First-principles data

According to DFT-r2SCAN, tetragonal AgCu2PSe4 (#121) (temperature: 600, carriers: holes, doping: 19) has a longitudinal elastic stiffness given to AMSET of 91 GPa.
At the strained cells' stresses (r2SCAN+rVV10) level, CuSbTe2 (Pnma) (temperature: 600, bands: hse06, carriers: electrons, doping: 19) shows a longitudinal elastic stiffness given to AMSET of 70 GPa.
At the strained cells' stresses (r2SCAN) level, wurtzite GaAs (temperature: 300, bands: hse06, carriers: electrons, doping: 18) shows a longitudinal elastic stiffness given to AMSET of 134 GPa.
According to strained cells' stresses (r2SCAN), cubic LiLuSn (#216) (temperature: 300, bands: hse06, carriers: holes, doping: 19) has a longitudinal elastic stiffness given to AMSET of 74 GPa.
At the strained cells' stresses (r2SCAN) level, Tl4SrTe3 (I4/mcm) (temperature: 600, bands: hse06, carriers: holes, doping: 19) shows a longitudinal elastic stiffness given to AMSET of 45 GPa.
According to strained cells' stresses (r2SCAN), rhombohedral Ga3SiAs3 (#146) (temperature: 300, bands: hse06, carriers: electrons, doping: 18) has a longitudinal elastic stiffness given to AMSET of 140 GPa.
According to strained cells' stresses (r2SCAN+rVV10), rhombohedral K4Sn2Sb2BrCl (#160) (temperature: 600, bands: hse06, carriers: electrons, doping: 19) has a longitudinal elastic stiffness given to AMSET of 42 GPa.
At the strained cells' stresses (r2SCAN) level, Ag3Cu3P2S8 (P1) shows a longitudinal elastic stiffness given to AMSET of 102 GPa.
At the strained cells' stresses (r2SCAN+rVV10) level, hexagonal MgTe (#194) (temperature: 900, bands: hse06, carriers: electrons, doping: 19) shows a longitudinal elastic stiffness given to AMSET of 91 GPa.
According to strained cells' stresses (r2SCAN), orthorhombic CuTaWSe4 (#31) (temperature: 600, bands: hse06, carriers: holes, doping: 19) has a longitudinal elastic stiffness given to AMSET of 143 GPa.
At the strained cells' stresses (r2SCAN+rVV10) level, HgSe3 (C2) (temperature: 600, bands: hse06, carriers: electrons, doping: 19) shows a longitudinal elastic stiffness given to AMSET of 41 GPa.
According to strained cells' stresses (r2SCAN), trigonal Se3S (#152) (temperature: 600, bands: hse06, carriers: holes, doping: 19) has a longitudinal elastic stiffness given to AMSET of 22 GPa.
At the strained cells' stresses (r2SCAN) level, AgCuB2Se4 (P2221) (temperature: 900, bands: hse06, carriers: electrons, doping: 19) shows a longitudinal elastic stiffness given to AMSET of 131 GPa.
According to strained cells' stresses (r2SCAN+rVV10), NaBiTeSe (R3m) (temperature: 900, bands: hse06, carriers: holes, doping: 19) has a longitudinal elastic stiffness given to AMSET of 65 GPa.
According to strained cells' stresses (r2SCAN+rVV10), gamma′-V2O5 (temperature: 900, bands: hse06, carriers: electrons, doping: 19) has a longitudinal elastic stiffness given to AMSET of 70 GPa.
According to strained cells' stresses (r2SCAN+rVV10), orthorhombic Zn2SbAs (#19) (temperature: 600, bands: hse06, carriers: electrons, doping: 19) has a longitudinal elastic stiffness given to AMSET of 116 GPa.
According to strained cells' stresses (r2SCAN+rVV10), monoclinic Ag2Te17 (#5) (temperature: 600, bands: hse06, carriers: electrons, doping: 19) has a longitudinal elastic stiffness given to AMSET of 46 GPa.
According to strained cells' stresses (r2SCAN+rVV10), orthorhombic BaZrTe3 (#62) (temperature: 600, bands: hse06, carriers: electrons, doping: 19) has a longitudinal elastic stiffness given to AMSET of 78 GPa.
According to strained cells' stresses (r2SCAN+rVV10), KGeSb (R3m) (temperature: 300, bands: hse06, carriers: electrons, doping: 19) has a longitudinal elastic stiffness given to AMSET of 59 GPa.
According to strained cells' stresses (r2SCAN), full-Heusler Fe2TaAl (#225) (temperature: 300, bands: hse06, carriers: electrons, doping: 19) has a longitudinal elastic stiffness given to AMSET of 455 GPa.
At the strained cells' stresses (r2SCAN) level, alpha-Zn3P2 (#137) (temperature: 900, bands: hse06, carriers: holes, doping: 19) shows a longitudinal elastic stiffness given to AMSET of 126 GPa.
At the strained cells' stresses (r2SCAN) level, cubic Cs4CdGa12Sb6P4 (#217) (temperature: 900, bands: hse06, carriers: electrons, doping: 19) shows a longitudinal elastic stiffness given to AMSET of 107 GPa.
At the strained cells' stresses (r2SCAN+rVV10) level, rhombohedral Ge2TeSe (#160) (temperature: 900, bands: hse06, carriers: electrons, doping: 19) shows a longitudinal elastic stiffness given to AMSET of 74 GPa.
According to strained cells' stresses (r2SCAN+rVV10), trigonal Te3S (#152) (temperature: 300, carriers: electrons, doping: 19) has a longitudinal elastic stiffness given to AMSET of 40 GPa.